Computed values

When tetragonal lithium magnesium tin telluride (Li$_2$MgSnTe$_4$) in I$\bar{4}$ is calculated with WC, the formation enthalpy is -0.60 eV per atom.
We ran PBEsol+D3(BJ) on trigonal SrMgAg$_2$In$_2$ intermetallic in P$\bar{3}$m1 (remark: doubtful: it includes the strain energy of another functional's geometry) and found that its formation enthalpy is -0.26 eV per atom.
We ran WC on Ta4AuHgC2 in P-6m2 (remark: doubtful: it includes the strain energy of another functional's geometry) and found that its formation enthalpy is -0.46 eV per atom.
When orthorhombic MnFe$_4$Ni$_3$ intermetallic in Pmm2 is calculated with DFT-PBEsol (remark: doubtful), the formation enthalpy is 0.02 eV per atom.
We ran DFT-HSE06 on orthorhombic Mg$_2$Pd$_2$Ga intermetallic in Immm (remark: doubtful: it includes the strain energy of another functional's geometry) and found that its formation enthalpy is -0.74 eV per atom.
When orthorhombic Pb$_2$Hg$_2$S$_3$Te in Amm2 is calculated with SG4, the formation enthalpy is -0.16 eV per atom.
We ran r²SCAN+rVV10 on rhombohedral Ca$_2$Pd$_3$Ga intermetallic in R$\bar{3}$m and found that its formation enthalpy is -0.80 eV per atom.
When tetragonal magnesium indium oxide (Mg$_2$InO$_4$) in I4/mmm is calculated with DFT-r2SCAN, the formation enthalpy is -1.61 eV per atom.
We ran AM05 on monoclinic Au$_3$Ni$_4$In$_2$ intermetallic in C2/m (remark: doubtful: it includes the strain energy of another functional's geometry) and found that its formation enthalpy is -0.09 eV per atom.
We ran DFT-r2SCAN on AgAuCl4 in C2/m (remark: doubtful: it includes the strain energy of another functional's geometry) and found that its formation enthalpy is -0.48 eV per atom.
When tetragonal gadolinium tungsten oxide (Gd$_2$WO$_6$) in I$\bar{4}$2m is calculated with DFT-r2SCAN, the formation enthalpy is -3.16 eV per atom. When Gd2WO6 (C2/c) is measured, the formation enthalpy is -2824 kJ/mol.
When tetragonal IrCo intermetallic in I4$_1$/amd is calculated with PET-OMat-S (machine-learned potential), the formation enthalpy is 0.00 eV per atom.
We ran MS-PBEl on Ba2HfSTe2Se in Immm and found that its formation enthalpy is -1.72 eV per atom.
When monoclinic HgBH$_5$ in C2/c is calculated with SevenNet-l3i5 (machine-learned potential), the formation enthalpy is 0.16 eV per atom.
We ran SCAN+rVV10 on PdTe2Br6 in P-1 and found that its formation enthalpy is -0.57 eV per atom.
When monoclinic Re$_3$Fe$_2$Co$_3$ intermetallic in Pm is calculated with DFT-HSE06 (remark: doubtful: it includes the strain energy of another functional's geometry), the formation enthalpy is 0.27 eV per atom.
We ran SevenNet-l3i5 (machine-learned potential) on PdAu2In4 in R-3m and found that its formation enthalpy is -0.29 eV per atom.
When WTa3Co7Cu in P3m1 is calculated with DFT-r2SCAN (remark: doubtful: it includes the strain energy of another functional's geometry), the formation enthalpy is -0.02 eV per atom.
We ran PET-OMat-S (machine-learned potential) on tetragonal Ta$_3$MnFe$_2$ intermetallic in P4/mmm and found that its formation enthalpy is -0.20 eV per atom.
When monoclinic MgGaAlS$_3$Se in Cm is calculated with DFT-HSE06, the formation enthalpy is -1.12 eV per atom.
We ran DFT-HSE06 on orthorhombic niobium oxide (NbO$_2$) in Pbca and found that its formation enthalpy is -2.51 eV per atom. In the lab, NbO2 (tetragonal, I41/a) shows a formation enthalpy of -807 kJ/mol, or -2.79 eV/atom (298 K).
We ran r²SCAN+rVV10 on Hf2NbGeO8 in Cmmm (remark: doubtful: it includes the strain energy of another functional's geometry) and found that its formation enthalpy is -3.08 eV per atom.
We ran DFT (LDA) on Na4Y2ScInTe8 in C2/m (remark: doubtful: it includes the strain energy of another functional's geometry) and found that its formation enthalpy is -1.06 eV per atom.
When tetragonal ordered TiIn$_{0.8}$Al$_{0.2}$ in P4/mmm is calculated with DFT-HSE06 (remark: doubtful: it includes the strain energy of another functional's geometry), the formation enthalpy is -0.28 eV per atom.
When trigonal calcium iridium aluminum oxide (CaIrAlO$_6$) in P$\bar{3}$1c is calculated with GAM, the formation enthalpy is -1.40 eV per atom.
We ran DFT-PBEsol on rhombohedral Ti$_2$Co$_3$Ag$_2$ intermetallic in R3m and found that its formation enthalpy is 0.18 eV per atom.
We ran DFT-PBEsol on monoclinic calcium palladium tin germanide (Ca$_2$Pd$_2$Sn$_3$Ge) in Cm and found that its formation enthalpy is -0.70 eV per atom.
When monoclinic ordered Sn$_{1.5}$Si$_{1.5}$N$_4$ in C2 is calculated with DFT (LDA) (remark: doubtful: it includes the strain energy of another functional's geometry), the formation enthalpy is -0.77 eV per atom.
When Cu4CrTe3Se in Cm is calculated with MACE-MPA-0 (machine-learned potential), the formation enthalpy is -0.10 eV per atom.
We ran SCAN+rVV10 on monoclinic lanthanum aluminum zirconium oxide (La$_3$Al$_{15}$Zr$_5$O$_{37}$) in Cc (remark: doubtful: it includes the strain energy of another functional's geometry) and found that its formation enthalpy is -3.47 eV per atom.
We ran BLYP on orthorhombic titanium tantalum carbide (Ti$_3$TaC$_3$) in Cmcm (remark: doubtful: it includes the strain energy of another functional's geometry) and found that its formation enthalpy is -0.86 eV per atom.
We ran SevenNet-0 (machine-learned potential) on NiPt2Al4 in C2/m and found that its formation enthalpy is -0.72 eV per atom.